Calculated properties

At the TM level, ZnNi$_{2}$Sc (P4/mmm) (remark: doubtful) shows a mean Fermi velocity of 4.266 10⁵ m/s.
At the vdW-DF-cx level, AlInNSb (P3m1) (remark: doubtful) shows a mean Fermi velocity of 3.915 10⁵ m/s.
According to HISS, TiVMoCo (F-43m) (remark: doubtful) has a mean Fermi velocity of 3.579 10⁵ m/s.
At the PBEsol level, SnPtMg$_{2}$ (P4/mmm) shows a mean Fermi velocity of 7.334 10⁵ m/s, a shear modulus (Hill average) of 18.79 GPa, a Young's modulus (Hill average) of 51.83 GPa, an elastic constant C11 of 100.8 GPa, an elastic constant C12 of 51.17 GPa and an elastic constant C13 of 63.94 GPa.
According to r2SCAN, PtLa$_{2}$Se (R$\bar{3}$m) (remark: doubtful) has a mean Fermi velocity of 2.676 10⁵ m/s.
According to HISS, HfN (P63/mmc) (remark: doubtful) has a mean Fermi velocity of 6.376 10⁵ m/s.
According to r2SCAN, CoSc$_{2}$Mg (P4/mmm) (remark: doubtful) has a mean Fermi velocity of 4.592 10⁵ m/s.
According to PBEsol, AlWTaTi (F$\bar{4}$3m) has a mean Fermi velocity of 2.007 10⁵ m/s, a shear modulus (Hill average) of 61.50 GPa, a Young's modulus (Hill average) of 166.6 GPa, an elastic constant C11 of 234.1 GPa, an elastic constant C12 of 169.2 GPa and an elastic constant C44 of 94.21 GPa.